Zn adatom on Cu(111); RPBE//rev-vdW-DF2 (remark: the same calculation in rev-vdW-DF2 missed its lab check on binding energies); harmonic free energy of adsorption at 10 Pa (200 °C): 0.26 eV; harmonic free energy of adsorption at 10 Pa (300 °C): 0.46 eV; harmonic free energy of adsorption at 10 Pa (400 °C): 0.65 eV
gas-phase addition of H2O to RuOF4 to form Ru(OH)2F4; ωB97M-V//ωB97X-D3(BJ) (remark: not checked against measurements; spin-contaminated); activation enthalpy at 298 K (from separated reactants, singlet path): 165.5 kJ/mol
C6H6/Al3Ti(110) adlayer system with Al termination, supercell area of 1.4 nm²; optB88-vdW//rev-vdW-DF2 (remark: not checked against measurements); mean adsorption energy per adsorbate (negative if bound) (0.7 per nm²): -0.59 eV; mean adsorption energy per adsorbate (negative if bound) (1.4 per nm²): -0.60 eV; mean adsorption energy per adsorbate (negative if bound) (2.1 per nm²): -0.61 eV
glassy InGaZnO4, Zn atom (bonded to 5 O at 1.93 to 2.25 Å), defect-free, melt-quenched sample 3; r²SCAN (remark: such values missed their lab check; a learned potential made the glass); quadrupole coupling C_Q of ⁶⁷Zn: -31.2 MHz; field-gradient asymmetry η: 0.36
gas-phase dissociation MeOH⁺ → CH2OH⁺ + H, parent molecule: methanol; ωB97M-V//ωB97X-D3(BJ) (remark: not checked against measurements); dissociation energy at 0 K: 0.93 eV
titanium disilicide (#70), suspended (001)-oriented film, 1.7 nm in thickness,, thickness of 8 atomic layers, top surface covered by an ordered layer of adsorbed nitrogen at 5.1 atoms nm⁻², lattice parameters ordered a < b < c; PBEsol on rescaled r2SCAN geometries (remark: this method missed its lab check on elements' work functions); work function (mean of the top and bottom faces): 4.06 eV
amorphous InGaO_x (In/Ga = 1/2), O atom (of a hydroxyl; neighbours Ga at 1.87 Å (which has 4 O), In at 2.17 Å (6 O); H at 1.016 Å; 1.02 Å from the defect) at interstitial H (charge +1; as a hydroxyl; nearest metals Ga at 2.3 Å, In at 2.5 Å, Ga at 2.7 Å, Ga at 2.8 Å and In at 3.1 Å); r²SCAN (remark: not checked against measurements; a learned potential made the glass; without the cell's charged background, about 0.2 eV higher per unit of positive charge; with the core hole its sign may differ); initial-state O 1s binding-energy shift (relative to its element's mean in the defect-free film): 0.67 eV; initial-state O 1s binding-energy shift (relative to the same atom without the defect): 1.06 eV
amorphous In-Ga-Zn-O (In:Ga:Zn = 2:1:2), metal atom (of those within 4 Å) whose 1s level changes most at an O vacancy (charge +2); HSE06 ΔSCF on r2SCAN geometries (remark: not checked against measurements; a learned potential made the glass; without the cell's charged background, about 0.2 eV higher per unit of positive charge; some sites include a lasting rearrangement of the glass); core-level Zn 2p binding-energy shift (relative to its element's mean in the defect-free film, lowest of 5 sites where that is Zn): -0.96 eV; core-level Zn 2p binding-energy shift (relative to its element's mean in the defect-free film, highest of 5 sites where that is Zn): 0.52 eV